DFT results

r2SCAN predicts that a neutral N interstitial defect in Ca2IrPt3Si4 (space group #115) (30-atom supercell) has a largest shift of a host atom of 0.203 Å.
r2SCAN predicts that a neutral B interstitial in Sr2Pd5P2 (space group P4/mmm) (36-atom cell) has a largest shift of a host atom of 0.484 Å.
r2SCAN predicts that a neutral F vacancy defect (2-fold site) in potassium tetrafluorozincate (K2ZnF4) (space group #139) (35-atom supercell) has a largest shift of a host atom of 0.158 Å.
r2SCAN gives a neutral Br vacancy defect in cesium strontium bromide (CsSrBr3) (space group #148) (30-atom supercell) a largest shift of a host atom of 0.266 Å.
r2SCAN predicts that a neutral Au vacancy defect in LaAuN (space group #129) (24-atom supercell) has a largest shift of a host atom of 0.241 Å.
r2SCAN predicts that a neutral O interstitial in La3YSb4 (space group Cmmm) (32-atom cell) has a largest shift of a host atom of 0.459 Å.
r2SCAN gives a neutral N interstitial defect in MgPd3Au12 (space group #123) (32-atom supercell) a largest shift of a host atom of 0.228 Å.
r2SCAN predicts that a neutral Rb interstitial in Rb2LiTiCl6 (space group P-3m1) (30-atom cell) has a largest shift of a host atom of 0.897 Å.
r2SCAN predicts that a neutral O interstitial in LiScPb2O6 (space group #146) (40-atom supercell) has a largest shift of a host atom of 0.498 Å.
r2SCAN gives a neutral Cs interstitial in Cs2MoF5 (space group #123) (32-atom supercell) a largest shift of a host atom of 0.397 Å.
r2SCAN predicts that a neutral vanadium interstitial in Rb2VCl5Br (space group #107) (36-atom supercell) has a largest shift of a host atom of 0.234 Å.
r2SCAN predicts that a neutral Br interstitial in Rb4AuBr3 (space group Cmmm) (32-atom cell) has a largest shift of a host atom of 2.262 Å.
PBEsol gives a neutral Si interstitial in ZrPt2Si2 (space group #129) (40-atom supercell) a largest shift of a host atom of 1.518 Å.
r2SCAN gives a neutral B interstitial in CaPd2Zn2 (space group I4/mmm) (30-atom cell) a largest shift of a host atom of 0.385 Å.
r2SCAN gives a neutral H interstitial defect in Ta13W3 (space group #38) (32-atom supercell) a largest shift of a host atom of 0.060 Å.
r2SCAN+D3(BJ) gives a neutral I interstitial in Ca2PbI6 (space group P-31m) (27-atom cell) a largest shift of a host atom of 1.554 Å.